Calculated properties

single V atom on freestanding 1H-NbS2 monolayer with an S divacancy formed by removing the top and bottom S atoms of one column, at the first-order saddle point of the penetration path | rev-vdW-DF2 | atom–sheet distance, measured from the sheet's mid-plane: 0.59 Å | net Bader charge of V: 1.06 e | Hirshfeld moment on V: 0.00 μB | M_tot: 0 μB | closest V–S distance: 2.18 Å | closest V–Nb distance: 2.41 Å
Pb adatom on free-standing N-doped monovacancy graphene, with the 3 atoms around the C vacancy replaced by N, at the first-order saddle point of the penetration path | r2SCAN+rVV10 | atom–sheet distance, measured from the sheet's mid-plane: 0.63 Å | net Bader charge of Pb: 1.47 e | Hirshfeld moment on Pb: 0.14 μB | M_tot: 1 μB | closest Pb–C distance: 2.08 Å | closest Pb–N distance: 2.21 Å
lone Cd atom on a substrate-free pristine InSe single layer, in its adsorbed configuration | r2SCAN+rVV10 (remark: this method missed its lab check) | atom–sheet distance, measured from the sheet's mid-plane: 5.27 Å
one Pt atom on free-standing pristine monolayer h-BN, at 2% biaxial tension, where it lands | r2SCAN+rVV10 (remark: this method missed its lab check) | atom–sheet distance, measured from the sheet's mid-plane: 1.97 Å
lone Fe atom on a substrate-free pristine 1H-TaS2 single layer, in its adsorbed configuration | rev-vdW-DF2 (remark: the same calculation in r2SCAN+rVV10 missed its lab check) | atom–sheet distance, measured from the sheet's mid-plane: 1.99 Å
one W atom on free-standing pristine graphene, at 2% biaxial tension, where it lands | r2SCAN+rVV10 (remark: this method missed its lab check) | atom–sheet distance, measured from the sheet's mid-plane: 2.29 Å
lone Mo atom on a substrate-free pristine 1H-WSe2 single layer, in its adsorbed configuration | r2SCAN+rVV10 (remark: this method missed its lab check) | atom–sheet distance, measured from the sheet's mid-plane: 3.78 Å
one Cu atom on free-standing pristine graphene sheet under 4% biaxial tension, at the first-order saddle point of the penetration path | r2SCAN+rVV10 | atom–sheet distance, measured from the sheet's mid-plane: 0.12 Å | net Bader charge of Cu: 0.74 e | Hirshfeld moment on Cu: 0.30 μB | M_tot: 1 μB | closest Cu–C distance: 1.81 Å | deformation energy, E_def, of the 2D sheet: 10.10 eV
one Ir atom on a suspended graphene membrane with two adjacent carbon atoms missing, at the first-order saddle point of the penetration path | r2SCAN+rVV10 | atom–sheet distance, measured from the sheet's mid-plane: 0.00 Å | net Bader charge of Ir: 0.67 e | closest Ir–C distance: 1.87 Å | deformation energy, E_def, of the 2D sheet: 2.73 eV
one Cr atom on free-standing pristine graphene sheet under 4% biaxial tension, at the first-order saddle point of the penetration path | r2SCAN+rVV10 | atom–sheet distance, measured from the sheet's mid-plane: 0.02 Å | net Bader charge of Cr: 1.29 e | Hirshfeld moment on Cr: 1.70 μB | M_tot: 2 μB | closest Cr–C distance: 1.85 Å | deformation energy, E_def, of the 2D sheet: 10.73 eV
one selenium atom on suspended graphene containing a single carbon vacancy, at the TS for diffusion through the layer | r2SCAN+rVV10 | distance along the surface normal from the sheet mid-plane: 0.21 Å | net Bader charge of selenium: 0.65 e | magnetic moment in the PAW sphere of Se: 0.00 μB | closest Se···C contact distance between guest and sheet: 1.76 Å | largest sheet-atom displacement: 0.87 Å | membrane deformation energy: 2.24 eV
one Pb atom on free-standing pristine monolayer 1H-MoS2, where it lands | r2SCAN+rVV10 (remark: this method missed its lab check) | atom–sheet distance, measured from the sheet's mid-plane: 4.18 Å